First-principles data

* the reaction MoO2Br2* + SiI3* → MoO2Br* + SiBrI3* on Si-terminated tetragonal MoSi2(112): RPBE//rev-vdW-DF2 (remark: further bonds break past the saddle) activation barrier from the separately adsorbed reactants 0.66 eV
* a-InZnO (In:Zn = 1:5), O atom (neighbours Zn at 1.98 Å (which has 3 O), Zn at 2.01 Å (4 O), In at 2.11 Å (4 O), Zn at 2.14 Å (5 O); 2.71 Å from the defect) at an O vacancy (charge +1; the missing O was bonded to 1 In and 4 Zn; nearest metals Zn at 2.0 Å, Zn at 2.0 Å, Zn at 2.0 Å, In at 2.5 Å and Zn at 2.7 Å): r2SCAN (remark: a learned potential made the glass; it may ionize in a larger cell; this form is never the stable one in HSE06) net s spin on the atom (in its PAW sphere) 0.002 electrons, net p spin on the atom (in its PAW sphere) 0.034 electrons
* gas-phase reaction Rh(iPr-amd)(C2H4)2 + H2 → RhH(C2H4)2 + HiPr-amd, iPr-amd: N,N'-diisopropylacetamidinato: r2SCAN-D4//PBE0-D3(BJ) (remark: not checked against measurements; the saddle lies below the separated products; oxidative addition wasn't searched) activation enthalpy at 298 K (one step, from separated reactants) 59.5 kJ/mol
* amorphous HfO₂ with 6.7 OH per 100 Å² of surface, tetrakis(ethylmethylamido)hafnium adsorbed on a full inhibitor layer of butylphosphonic acid (bound by BuPO3H2 + OH* → PC4H10O3* + H2O; 3.3 per nm²), less one molecule per cell,, supercell area of 1.19 nm²: transition-state theory on HSE06-D3(BJ)//r2SCAN+rVV10 (remark: not checked against measurements; one patch of a glass that a learned potential made; with estimated vibrations) Arrhenius activation energy of molecular desorption (250 °C) 1.42 eV, log10 of the rate constant of molecular desorption in s⁻¹ (150 °C) 3.5, log10 of the rate constant of molecular desorption in s⁻¹ (250 °C) 6.8, log10 of the rate constant of molecular desorption in s⁻¹ (350 °C) 9.0
* gas-phase abstraction Pt(CH3)2(cod) + H → Pt(cyclo[CH2CH2CHCHCH2CHCHCH])(CH3)2 + H2, cod: 1,5-cyclooctadiene: transition-state theory with Eckart tunneling on PW6B95-D3(BJ)//ωB97X-D3(BJ) (remark: not checked against measurements) log10 of the rate constant in cm³ molecule⁻¹ s⁻¹ (100 °C, high-pressure limit) -11.7, log10 of the rate constant in cm³ molecule⁻¹ s⁻¹ (200 °C, high-pressure limit) -11.5, log10 of the rate constant in cm³ molecule⁻¹ s⁻¹ (300 °C, high-pressure limit) -11.3, log10 of the rate constant in cm³ molecule⁻¹ s⁻¹ (400 °C, high-pressure limit) -11.1
* Si(100)-(2×1), with one Cl on each dimer atom, reaction Cl* + B2H6 → H* + B2H5Cl, 1.18 nm² cell, gas at 10 Pa: transition-state theory on ωB97M-V//r2SCAN+rVV10 (remark: r2SCAN+rVV10 missed its lab check on sticking probabilities) log10 of the net rate per site in s⁻¹, ignoring competing reactions (150 °C) -20.8, log10 of the net rate per site in s⁻¹, ignoring competing reactions (250 °C) -16.6, log10 of the net rate per site in s⁻¹, ignoring competing reactions (350 °C) -13.7, log10 of the net rate per site in s⁻¹, ignoring competing reactions (450 °C) -11.6
* the gas-phase dissociative electron attachment e⁻ + SiH3(CH2tBu) → SiH2(CH2tBu) + H⁻: B2GP-PLYP-D3(BJ)//ωB97X-D3(BJ) (remark: not checked against measurements) thermochemical threshold energy at 0 K 3.31 eV
* zinc-blende AlP [F-43m], S on P's site, charge +1, no free-carrier scattering, 1e20 defects/cm³: PBEsol (partly with r2SCAN force constants) + T-matrix and Boltzmann transport (remark: the same calculation in r2SCAN missed its lab check on dopants that give free carriers) mean phonon-defect scattering rate from the mass change alone (1 THz) 6.8e-05 ns⁻¹, mean phonon-defect scattering rate from the mass change alone (1.5 THz) 0.00039 ns⁻¹, mean phonon-defect scattering rate from the mass change alone (2 THz) 0.0015 ns⁻¹, mean phonon-defect scattering rate from the mass change alone (3 THz) 0.017 ns⁻¹, mean phonon-defect scattering rate from the mass change alone (4 THz) 0.065 ns⁻¹, mean phonon-defect scattering rate from the mass change alone (6 THz) 0.060 ns⁻¹